DFT results

crystal	space group	case	theory	remark	result
rubidium samarium oxide RbSmO2	R-3m	vacant Sm site (Vac_Sm)	r2SCAN with HSE06 band edges	-	zero phonon line (electron capture at charge -2) 3.04 eV; relaxation energy (electron capture at charge -2) 1.02 eV; mean phonon energy (electron capture at charge -2) 35 meV; lower bound on the Huang Rhys factor (electron capture at charge -2) 29.0; classical barrier to nonradiative capture (electron capture at charge -2) 1.00 eV; emission peak if radiative (electron capture at charge -2) 2.02 eV
yttrium aluminum nitride YAl3N4	Cm	vacant Y site (Vac_Y)	r2SCAN with HSE06 band edges	further charges may be stable	zero phonon line (hole capture at charge -1) 2.29 eV; relaxation energy (hole capture at charge -1) 0.89 eV; mean phonon energy (hole capture at charge -1) 54 meV; lower bound on the Huang Rhys factor (hole capture at charge -1) 16.7; classical barrier to nonradiative capture (hole capture at charge -1) 0.55 eV; emission peak if radiative (hole capture at charge -1) 1.40 eV
O12Sc2Se4Sr	P-1	Sm atom occupying a Sr lattice site (Sm_Sr)	r2SCAN with HSE06 band edges	-	zero phonon line (hole capture at charge -1) 2.89 eV; relaxation energy (hole capture at charge -1) 1.25 eV; mean phonon energy (hole capture at charge -1) 57 meV; lower bound on the Huang Rhys factor (hole capture at charge -1) 22.1; classical barrier to nonradiative capture (hole capture at charge -1) 0.54 eV; emission peak if radiative (hole capture at charge -1) 1.64 eV
columbite-type O6V2Zn	-	Si atom occupying a vanadium lattice site (Si_V)	r2SCAN with HSE06 band edges	further charges may be stable	zero phonon line (electron capture at charge 0) 2.19 eV; relaxation energy (electron capture at charge 0) 0.87 eV; mean phonon energy (electron capture at charge 0) 59 meV; lower bound on the Huang Rhys factor (electron capture at charge 0) 14.9; classical barrier to nonradiative capture (electron capture at charge 0) 0.50 eV; emission peak if radiative (electron capture at charge 0) 1.32 eV